Crystal & Symmetry & Method & ρ(300 K) [μΩ·cm] \\
\hline
Rh3 Ru1 & I4/mmm & r²SCAN & 8 \\
La1 Ni1 Zn4 & P-6m2 & r²SCAN & 35 \\
Au3 Sn1 Sr2 & R-3m & PBEsol & 19 \\
Cu1 Hf1 Ti1 & I4mm & r²SCAN & 34 \\